DFT results

When the Zr-Mn-Al compound Zr3Mn2Al (#123) is calculated with r2SCAN, the bulk modulus is 92 GPa.